DFT results

| formula | symmetry | system | method | remark | log10 of the diffusivity in m²/s (100 °C) | log10 of the diffusivity in m²/s (400 °C) | log10 of the diffusivity in m²/s (800 °C) | activation energy of diffusion (Arrhenius slope at 400 °C) [eV] | log10 of the diffusion prefactor D0 in m²/s (400 °C) |
|---|---|---|---|---|---|---|---|---|---|
| TiAlN2 | I41/amd | Ar migration by the interstitial mechanism, at rest Ar takes a site of N and pushes that atom out, in the slowest direction, along [001] | PBEsol + harmonic transition-state theory on rescaled r2SCAN geometries and vibrations | not checked against measurements; the small cell strains the interstitial, raising its energy; the small cell strains the saddle, raising its energy; most of the impurity would be trapped at vacancies, so a measured diffusivity would be lower | -43.1 | -26.8 | -19.3 | 2.70 | -6.6 |